DFT results

Tl3Ga5O12 (Pc) by derived from HSE06 and from an estimate of the branch point (r2SCAN+rVV10) -> shifted branch-point energy relative to the conduction band minimum 1.010 eV
ordered In0.5Al0.5N (Pna21, #33) by derived from HSE06 and from an estimate of the branch point (r2SCAN) -> shifted branch-point energy relative to the conduction band minimum -0.31 eV
CdIn2GeN4 (Pmn21, #31) by derived from HSE06 and from an estimate of the branch point (r2SCAN) -> shifted branch-point energy relative to the conduction band minimum 0.54 eV
BiMg2InO6 (R3) by derived from HSE06 and from an estimate of the branch point (r2SCAN) -> shifted branch-point energy relative to the conduction band minimum 1.060 eV
Mg7Zn8In5N5S15 (Pmc21, #26) by derived from HSE06 and from an estimate of the branch point (r2SCAN) -> shifted branch-point energy relative to the conduction band minimum 0.51 eV
ordered Hg0.5Cd0.5S (I-42d, #122) by derived from HSE06 and from an estimate of the branch point (r2SCAN+rVV10) -> shifted branch-point energy relative to the conduction band minimum 0.14 eV
spinel Sn2GeN4 by derived from HSE06 and from an estimate of the branch point (r2SCAN) -> shifted branch-point energy relative to the conduction band minimum -0.05 eV